Calculated properties

ZnHg₂Mg₃Te₆ in #156, substitutional Ga on the Mg site (Ga(Mg)) (site 3 of 3), substituted fraction x = 1/9 by r2SCAN -> lattice parameter a 4.571 Å, unit-cell edge length c 22.24 Å, average of the 4 shortest interatomic distances from the doping site 2.766 Å, relative change in volume per atom 0.237 %
WRh2Cu in I4/mmm, (100) surface, 7.7 Å film by PBEsol -> E_surf 2.96 J/m²
(110)-oriented ZnRh₂Ge surface in #123, 6.4 Å slab by HSEsol -> electronic DOS in a window of about ±0.2 eV centered on the Fermi energy 0.348 states/eV per atom
Ga₂TaTi₃C₂ in #156 by LDA (remark: doubtful: it includes the strain energy of another functional's geometry) -> ΔE_f -0.82 eV per atom